Simulation summary

MoIr2Co (space group #63), +1.5% biaxial strain in the (001) plane by r²SCAN → density of states within about 0.2 eV of the Fermi energy 0.871 states/eV per atom, strain energy E_s 11.16 meV atom⁻¹, half-trace of the in-plane stress tensor (compression negative) 8.593 GPa
Ga4AlBP6 (space group #156) by r²SCAN → calculated direct gap E_g,dir 0.957 eV
IrTeF (space group P3m1) by LDA (remark: doubtful: it relaxed to a cell whose proportions differ from the given one's by over 8%) → minimum optical phonon frequency ω_min at the Γ point (imaginary modes negative) 171.9 cm-1
Na2Nb2Se3O (space group #156) by MACE-MPA-0 (machine-learned potential) → incompressibility 73 GPa
BaPbHgO2Cl2 (space group #8) by PBEsol → elastic Debye temperature θ_D 169.4 K
Ti2Rh (space group #139) by optB86b-vdW → calculated band gap E_g 0.00 eV [lab value: Ti2Rh (phase not stated): band gap = 0 eV (a metal, no gap)]
Ca3Sn2O7 (space group #139) by r²SCAN+rVV10 → m_h* (harmonic average over directions) 1.213 m₀
C6F2N4S2 (space group #14), at 6 GPa by rVV10 → volume 11.3 A^3/atom
Al3Ni4 (space group #139) by r²SCAN+rVV10 → formation enthalpy -0.39 eV per atom
ZnNiO2 (space group #160), spins parallel by PBEsol → total magnetic moment per atom 0.50 Bohr magnetons per atom
Ba2BiBr (space group #166), -3% biaxial strain in the (0001) plane, other dimensions held by DD-RSH-CAM → calculated band gap E_g 1.30 eV
KScC2O6 (space group #148) by HSE06 → m_e* 1.09 m₀
C4H6N6O3 (space group #15), at 2 GPa by rVV10 → calculated band gap E_g 2.03 eV
Ba2SbBr (space group R-3m) by HSEsol → elastic tensor component C33 25.86 GPa, elastic tensor component C44 15.53 GPa, Poisson's ratio from the Hill-averaged bulk and shear moduli 0.262, longitudinal sound speed in the polycrystalline material 2.911 km/s, transverse wave speed c_T in a polycrystalline solid 1.654 km/s, elastic Debye temperature θ_D 158.9 K
Pt5Ni (space group #65) by PBEsol → formation enthalpy -0.04 eV per atom
SnSiGeO6 (space group P1) by PBEsol → m_e* 0.46 m₀
W4S7Te (space group #156) by HSE06 → calculated direct gap E_g,dir 1.138 eV
Fe2AuNi4 (space group #44) by PET-OMat-S (machine-learned potential) (remark: without LO-TO splitting) → top zone-centre optical mode 260 cm-1
UNi4Zn (space group #216) by SevenNet-l3i5 (machine-learned potential) → volume 13.5 A^3/atom
Sn5SiGe6 (space group #156) by r²SCAN → volume 27.5 A^3/atom
MnN (space group I4/mmm), -2% biaxial strain in the (100) plane by PBEsol+DMFT → largest local d moment surviving at long times in the paramagnet 3.022 Bohr magnetons, maximum instantaneous local moment of a d shell 3.326 Bohr magnetons
AuSbTe2 (space group #38) by PBEsol → volume 26.2 A^3/atom
CrNi6P (space group #123) by MACE-MPA-0 (machine-learned potential) → incompressibility 203 GPa
dimanganese trisulfide (space group #167), -1.5% biaxial strain in the (0001) plane by PBEsol+DMFT → largest local d moment surviving at long times in the paramagnet 2.046 Bohr magnetons, maximum instantaneous local moment of a d shell 2.639 Bohr magnetons